Calculated properties

1. Fe2In2O7 in Fd-3m, no. 227: r²SCAN+U fractional change in magnetic moment per fractional change in volume 0.27, bulk modulus of elasticity 200 GPa
2. EuI4O12Pd in P1, no. 1: DFT-r2SCAN principal EFG component V_zz at the Eu site 13.5 ×10²¹ V/m², asymmetry parameter of the electric field gradient at Eu 0.58, size of the Eu NMR quadrupolar coupling C_Q 296 MHz, maximum europium nuclear quadrupole resonance (NQR) frequency 83.9 MHz
3. O5PdTe2 in C2/c, no. 15: r²SCAN+rVV10 formation energy per atom -0.92 eV per atom
4. Hf2NTaZr in P4/mmm, no. 123: DFT-r2SCAN mean atoms-in-molecules (AIM) charge on Hf 1.12 e, mean atoms-in-molecules (AIM) charge on Zr 1.21 e, mean atoms-in-molecules (AIM) charge on Ta -1.43 e, mean atoms-in-molecules (AIM) charge on N -2.03 e
5. MnSe4Zn3 in P-43m, no. 215: DFT-r2SCAN energy offset ΔE to the next same-spin valence band 0.00 eV
6. SrCmN2 in R-3m: DFT-r2SCAN average volume per atom 16.7 Å3/atom
7. Rh6TaZr5 in C2/m, no. 12: DFT-r2SCAN interband ε_2 at 3 eV 15, interband ε_2 at 5 eV 14
8. CaInO5Ta in C2/c, no. 15: r²SCAN+SOC band gap E_g including spin-orbit coupling (r2SCAN) 3.20 eV